Simulation summary

When Sc<sub>2</sub>OSe<sub>2</sub> [C2/m] is calculated with r2SCAN, the rms displacement at 298 K (Sc, a) is 0.087 Å, the rms displacement at 298 K (Sc, b) is 0.087 Å, the rms displacement at 298 K (Sc, c) is 0.089 Å, the rms displacement at 298 K (O, a) is 0.087 Å, the rms displacement at 298 K (O, b) is 0.105 Å and the rms displacement at 298 K (O, c) is 0.090 Å. When Tl<sub>2</sub>BeBr<sub>4</sub> (thallium beryllium bromide) [P2<sub>1</sub>/m] is calculated with r2SCAN+rVV10, the rms displacement at 298 K (Tl, a) is 0.189 Å, the rms displacement at 298 K (Tl, b) is 0.224 Å, the rms displacement at 298 K (Tl, c) is 0.173 Å, the rms displacement at 298 K (Be, a) is 0.159 Å, the rms displacement at 298 K (Be, b) is 0.156 Å and the rms displacement at 298 K (Be, c) is 0.150 Å. When Cs<sub>3</sub>TaS<sub>4</sub> (cesium tantalum sulfide) [Pnma] is calculated with r2SCAN+rVV10, the rms displacement at 298 K (Cs, a) is 0.165 Å, the rms displacement at 298 K (Cs, b) is 0.205 Å, the rms displacement at 298 K (Cs, c) is 0.165 Å, the rms displacement at 298 K (Ta, a) is 0.123 Å, the rms displacement at 298 K (Ta, b) is 0.158 Å and the rms displacement at 298 K (Ta, c) is 0.122 Å. When SrCa(O2)2 [C2] is calculated with r2SCAN, the rms displacement at 298 K (Sr, a) is 0.080 Å, the rms displacement at 298 K (Sr, b) is 0.081 Å, the rms displacement at 298 K (Sr, c) is 0.082 Å, the rms displacement at 298 K (Ca, a) is 0.088 Å, the rms displacement at 298 K (Ca, b) is 0.083 Å and the rms displacement at 298 K (Ca, c) is 0.084 Å. When CuFeAlO<sub>4</sub> (copper iron aluminum oxide) [P4<sub>1</sub>22] is calculated with r2SCAN+U, the rms displacement at 298 K (O, c) is 0.072 Å and the rms displacement at 298 K (O, perpendicular to c) is 0.068 Å. When SrPdAsO6 [P312] is calculated with r2SCAN, the rms displacement at 298 K (O, c) is 0.093 Å and the rms displacement at 298 K (O, perpendicular to c) is 0.088 Å. We ran r2SCAN+U on Ni<sub>2</sub>Mn<sub>3</sub>O<sub>8</sub> (nickel manganese oxide) [C2/m] and found that its rms displacement at 298 K (O, a) is 0.072 Å, its rms displacement at 298 K (O, b) is 0.064 Å and its rms displacement at 298 K (O, c) is 0.068 Å. We ran r2SCAN+U on FeVF<sub>6</sub> (iron vanadium fluoride) [R-3] and found that its rms displacement at 298 K (Fe, c) is 0.076 Å, its rms displacement at 298 K (Fe, perpendicular to c) is 0.080 Å, its rms displacement at 298 K (V, c) is 0.073 Å, its rms displacement at 298 K (V, perpendicular to c) is 0.076 Å, its rms displacement at 298 K (F, c) is 0.111 Å and its rms displacement at 298 K (F, perpendicular to c) is 0.108 Å. We ran r2SCAN on Tb2OS2 [P21/c] and found that its rms displacement at 298 K (Tb, a) is 0.076 Å, its rms displacement at 298 K (Tb, b) is 0.074 Å, its rms displacement at 298 K (Tb, c) is 0.075 Å, its rms displacement at 298 K (O, a) is 0.078 Å, its rms displacement at 298 K (O, b) is 0.077 Å and its rms displacement at 298 K (O, c) is 0.079 Å. We ran r2SCAN on Ca(PF<sub>6</sub>)F [P-1] and found that its rms displacement at 298 K (Ca, a) is 0.105 Å, its rms displacement at 298 K (Ca, b) is 0.123 Å, its rms displacement at 298 K (Ca, c) is 0.118 Å, its rms displacement at 298 K (P, a) is 0.101 Å, its rms displacement at 298 K (P, b) is 0.113 Å and its rms displacement at 298 K (P, c) is 0.107 Å. When Lu(SeO<sub>3</sub>)Cl [Pnma] is calculated with r2SCAN, the rms displacement at 298 K (Lu, a) is 0.098 Å, the rms displacement at 298 K (Lu, b) is 0.076 Å, the rms displacement at 298 K (Lu, c) is 0.080 Å, the rms displacement at 298 K (Se, a) is 0.092 Å, the rms displacement at 298 K (Se, b) is 0.094 Å and the rms displacement at 298 K (Se, c) is 0.094 Å. We ran r2SCAN on Sr<sub>2</sub>Cu<sub>3</sub>O<sub>4</sub>Br<sub>2</sub> [I4/mmm] and found that its rms displacement at 298 K (Sr, c) is 0.105 Å, its rms displacement at 298 K (Sr, perpendicular to c) is 0.095 Å, its rms displacement at 298 K (Cu, c) is 0.131 Å, its rms displacement at 298 K (Cu, perpendicular to c) is 0.065 Å, its rms displacement at 298 K (O, c) is 0.145 Å and its rms displacement at 298 K (O, perpendicular to c) is 0.075 Å. We ran r2SCAN+U on Sr2Fe2O5 [Ima2] and found that its rms displacement at 298 K (Sr, a) is 0.073 Å, its rms displacement at 298 K (Sr, b) is 0.085 Å, its rms displacement at 298 K (Sr, c) is 0.094 Å, its rms displacement at 298 K (Fe, a) is 0.102 Å, its rms displacement at 298 K (Fe, b) is 0.069 Å and its rms displacement at 298 K (Fe, c) is 0.068 Å. When BaPtTe (barium platinum telluride) [P6<sub>3</sub>/mmc] is calculated with r2SCAN+rVV10, the rms displacement at 298 K (Ba, c) is 0.096 Å, the rms displacement at 298 K (Ba, perpendicular to c) is 0.105 Å, the rms displacement at 298 K (Pt, c) is 0.110 Å, the rms displacement at 298 K (Pt, perpendicular to c) is 0.105 Å, the rms displacement at 298 K (Te, c) is 0.112 Å and the rms displacement at 298 K (Te, perpendicular to c) is 0.086 Å. When CsLi<sub>2</sub>(OH)<sub>3</sub> [P2<sub>1</sub>/m] is calculated with r2SCAN, the rms displacement at 298 K (Cs, a) is 0.140 Å, the rms displacement at 298 K (Cs, b) is 0.123 Å, the rms displacement at 298 K (Cs, c) is 0.141 Å, the rms displacement at 298 K (Li, a) is 0.141 Å, the rms displacement at 298 K (Li, b) is 0.117 Å and the rms displacement at 298 K (Li, c) is 0.138 Å. When ordered Mg<sub>0.25</sub>Zn<sub>0.75</sub>O [Pmn2<sub>1</sub>] is calculated with r2SCAN, the rms displacement at 298 K (O, a) is 0.082 Å, the rms displacement at 298 K (O, b) is 0.082 Å and the rms displacement at 298 K (O, c) is 0.087 Å. When Fr<sub>3</sub>V<sub>2</sub>Br<sub>9</sub> (francium vanadium bromide) [P6<sub>3</sub>/mmc] is calculated with r2SCAN+U+rVV10, the rms displacement at 298 K (Fr, c) is 0.165 Å, the rms displacement at 298 K (Fr, perpendicular to c) is 0.158 Å, the rms displacement at 298 K (V, c) is 0.131 Å, the rms displacement at 298 K (V, perpendicular to c) is 0.133 Å, the rms displacement at 298 K (Br, c) is 0.154 Å and the rms displacement at 298 K (Br, perpendicular to c) is 0.151 Å. We ran r2SCAN+U on beta-VO(SO<sub>4</sub>) [Pnma] and found that its rms displacement at 298 K (O, a) is 0.101 Å, its rms displacement at 298 K (O, b) is 0.113 Å and its rms displacement at 298 K (O, c) is 0.094 Å. We ran r2SCAN on Sc<sub>3</sub>SiSe<sub>2</sub> [C2/c] and found that its rms displacement at 298 K (Se, a) is 0.078 Å, its rms displacement at 298 K (Se, b) is 0.077 Å and its rms displacement at 298 K (Se, c) is 0.079 Å. When La<sub>2</sub>CuRhO<sub>6</sub> (lanthanum copper rhodium oxide) [R-3] is calculated with r2SCAN, the rms displacement at 298 K (O, c) is 0.111 Å and the rms displacement at 298 K (O, perpendicular to c) is 0.093 Å. When Mg<sub>2</sub>FeAsO<sub>6</sub> [R3] is calculated with r2SCAN+U, the rms displacement at 298 K (Mg, c) is 0.072 Å, the rms displacement at 298 K (Mg, perpendicular to c) is 0.066 Å, the rms displacement at 298 K (Fe, c) is 0.064 Å, the rms displacement at 298 K (Fe, perpendicular to c) is 0.061 Å, the rms displacement at 298 K (As, c) is 0.052 Å and the rms displacement at 298 K (As, perpendicular to c) is 0.051 Å. When Ba<sub>2</sub>TaVO<sub>6</sub> (barium tantalum vanadium oxide) [I4/mmm] is calculated with r2SCAN+U, the rms displacement at 298 K (Ba, c) is 0.071 Å, the rms displacement at 298 K (Ba, perpendicular to c) is 0.071 Å, the rms displacement at 298 K (Ta, c) is 0.051 Å, the rms displacement at 298 K (Ta, perpendicular to c) is 0.051 Å, the rms displacement at 298 K (V, c) is 0.056 Å and the rms displacement at 298 K (V, perpendicular to c) is 0.057 Å. We ran r2SCAN on the Ca-Mg-Sn compound CaMgSn [P4/nmm] and found that its rms displacement at 298 K (Ca, c) is 0.107 Å, its rms displacement at 298 K (Ca, perpendicular to c) is 0.117 Å, its rms displacement at 298 K (Mg, c) is 0.107 Å, its rms displacement at 298 K (Mg, perpendicular to c) is 0.103 Å, its rms displacement at 298 K (Sn, c) is 0.096 Å and its rms displacement at 298 K (Sn, perpendicular to c) is 0.095 Å. When La<sub>2</sub>CuFeO<sub>6</sub> (lanthanum copper iron oxide) [R-3] is calculated with r2SCAN+U, the rms displacement at 298 K (La, c) is 0.078 Å, the rms displacement at 298 K (La, perpendicular to c) is 0.072 Å, the rms displacement at 298 K (Cu, c) is 0.057 Å, the rms displacement at 298 K (Cu, perpendicular to c) is 0.056 Å, the rms displacement at 298 K (Fe, c) is 0.059 Å and the rms displacement at 298 K (Fe, perpendicular to c) is 0.059 Å. When RbBa<sub>4</sub>Sb<sub>3</sub>O [I4/mcm] is calculated with r2SCAN+rVV10, the rms displacement at 298 K (O, c) is 0.110 Å and the rms displacement at 298 K (O, perpendicular to c) is 0.127 Å. When SrSc<sub>2</sub>F<sub>8</sub> (strontium scandium fluoride) [C2/m] is calculated with r2SCAN, the rms displacement at 298 K (F, a) is 0.101 Å, the rms displacement at 298 K (F, b) is 0.092 Å and the rms displacement at 298 K (F, c) is 0.099 Å. We ran r2SCAN on Fe3B2 [P4/mbm] and found that its rms displacement at 298 K (Fe, c) is 0.055 Å, its rms displacement at 298 K (Fe, perpendicular to c) is 0.055 Å, its rms displacement at 298 K (B, c) is 0.068 Å and its rms displacement at 298 K (B, perpendicular to c) is 0.064 Å. When Tl2SnAs2S6 [P-3] is calculated with r2SCAN+rVV10, the rms displacement at 298 K (S, c) is 0.144 Å and the rms displacement at 298 K (S, perpendicular to c) is 0.149 Å. When BeZnSi<sub>2</sub>As<sub>4</sub> [I-4] is calculated with r2SCAN, the rms displacement at 298 K (As, c) is 0.079 Å and the rms displacement at 298 K (As, perpendicular to c) is 0.079 Å. We ran r2SCAN on CaZnGeO<sub>4</sub> [Cmcm] and found that its rms displacement at 298 K (Ge, a) is 0.072 Å, its rms displacement at 298 K (Ge, b) is 0.069 Å, its rms displacement at 298 K (Ge, c) is 0.076 Å, its rms displacement at 298 K (O, a) is 0.097 Å, its rms displacement at 298 K (O, b) is 0.084 Å and its rms displacement at 298 K (O, c) is 0.087 Å. When Hf(SO<sub>4</sub>)<sub>2</sub> [Pnma] is calculated with r2SCAN, the rms displacement at 298 K (O, a) is 0.108 Å, the rms displacement at 298 K (O, b) is 0.111 Å and the rms displacement at 298 K (O, c) is 0.116 Å. We ran r2SCAN+U on Sr<sub>3</sub>ScCrO<sub>6</sub> (strontium scandium chromium oxide) [R-3c] and found that its rms displacement at 298 K (O, c) is 0.073 Å and its rms displacement at 298 K (O, perpendicular to c) is 0.081 Å.